Calculated properties

formula; space group; system; theory; remark; result
hexagonal I3Ru; P6_3/mcm, no. 193; +4.5% [0001]/[1-100] shear strain; LDA; -; "DOS near E_F (about ±0.2 eV) 0.958 states/eV per atom; energy difference ΔE with respect to the unstrained lattice 1.229 meV/atom; shear stress 0.336 GPa"
rhombohedral Co2CuSc4; R-3m, no. 166; -; r2SCAN; -; DOS near E_F (about ±0.2 eV) 0.642 states/eV per atom
Pd4Co3Sn2; C2/m; -; PBEsol; -; "DOS near E_F (about ±0.2 eV) 1.072 states/eV per atom; spin polarization near the Fermi level -63.20 %; max. atomic spin moment m_s 1.633 Bohr magnetons"
monoclinic Ir2W; C2/m, no. 12; -; LDA; -; DOS near E_F (about ±0.2 eV) 0.798 states/eV per atom
tetragonal AsW; P4/nmm, no. 129; -; rVV10; -; "DOS near E_F (about ±0.2 eV) 0.548 states/eV per atom; average v_F 5.770 10⁵ m/s"
orthorhombic Al5Co3Ti; Imm2, no. 44; -; WC; -; DOS near E_F (about ±0.2 eV) 0.566 states/eV per atom
monoclinic NiRu3W2; Cm, no. 8; (100) biaxial strain, ε = -2.4%; optPBE-vdW; -; "DOS near E_F (about ±0.2 eV) 1.049 states/eV per atom; energy difference ΔE with respect to the unstrained lattice 17.59 meV/atom; mean in-plane stress (negative in compression) -7.454 GPa"
tetragonal CuGa2Ir4Mn; P4/mmm, no. 123; -; SCAN; not the ground state; "DOS near E_F (about ±0.2 eV) 0.650 states/eV per atom; spin polarization near the Fermi level 45.90 %; max. atomic spin moment m_s 3.530 Bohr magnetons"
tetragonal Au3Ca2Ga4Ni; P-4m2, no. 115; (100) biaxial strain, ε = +3.6%; LDA; doubtful; DOS near E_F (about ±0.2 eV) 0.500 states/eV per atom
monoclinic Co2FeNiPt4; P2/m, no. 10; -; PBEsol; -; "DOS near E_F (about ±0.2 eV) 1.146 states/eV per atom; spin polarization near the Fermi level -56.74 %; max. atomic spin moment m_s 2.865 Bohr magnetons"
rhombohedral NiPd2Sn4; R-3m, no. 166; [1-100] axis strained by +4.5%, remaining dimensions unchanged; PBEsol; -; "DOS near E_F (about ±0.2 eV) 0.398 states/eV per atom; energy difference ΔE with respect to the unstrained lattice 17.40 meV/atom; σ (uniaxial, tension positive) 5.887 GPa"
monoclinic ordered Ta0.25Nb0.75As0.25P0.75; Cm, no. 8; -4.5% (001) biaxial strain, out-of-plane dimension fixed; r2SCAN; -; "DOS near E_F (about ±0.2 eV) 0.113 states/eV per atom; energy difference ΔE with respect to the unstrained lattice 100.9 meV/atom; mean in-plane stress (negative in compression) -24.07 GPa"
C15 Co2Ta; -; -; LDA; -; "DOS near E_F (about ±0.2 eV) 1.633 states/eV per atom; spin polarization near the Fermi level -5.68 %; max. atomic spin moment m_s 0.125 Bohr magnetons"
Ba2Ag4CuGe3; P-4m2; +1.5% biaxial strain in the (001) plane; PBEsol; doubtful; DOS near E_F (about ±0.2 eV) 0.407 states/eV per atom
rhombohedral Mo3NbZr2; R-3m, no. 166; -; r2SCAN+rVV10; -; DOS near E_F (about ±0.2 eV) 0.627 states/eV per atom
trigonal ordered GeS1.5Te0.5; P3m1, no. 156; keeping the Sn2S3Te lattice; SCAN; -; DOS near E_F (about ±0.2 eV) 0.306 states/eV per atom
tetragonal Pt4Sc5Sn; P4/mmm, no. 123; -; SCAN; -; DOS near E_F (about ±0.2 eV) 0.526 states/eV per atom
SnTe3; P4/nmm; -; OFR2; -; DOS near E_F (about ±0.2 eV) 0.451 states/eV per atom
orthorhombic STi2Zr; Cmcm, no. 63; -; optB88-vdW; -; DOS near E_F (about ±0.2 eV) 0.717 states/eV per atom
tetragonal BTa2; I4/mcm, no. 140; (001) biaxial strain, ε = +1.5%; rSCAN; -; DOS near E_F (about ±0.2 eV) 0.448 states/eV per atom
PtPd6Au; P4/mmm; -; TPSS; -; DOS near E_F (about ±0.2 eV) 1.887 states/eV per atom
tetragonal FeIn5Yb; P4/mmm, no. 123; -; v2-sregTM; "not the ground state; 4f moments left out"; "DOS near E_F (about ±0.2 eV) 0.535 states/eV per atom; spin polarization near the Fermi level -30.27 %; max. atomic spin moment m_s 2.115 Bohr magnetons"
monoclinic Mo2NbTe6; C2/m, no. 12; -; rev-vdW-DF2; -; DOS near E_F (about ±0.2 eV) 0.286 states/eV per atom
tetragonal MnNiSc2; P4/mmm, no. 123; -; PBEsol+SOC; -; "DOS near E_F (about ±0.2 eV) 1.084 states/eV per atom; max. atomic spin moment m_s 3.009 Bohr magnetons; maximum absolute m_orb over all atomic sites 0.017 Bohr magnetons"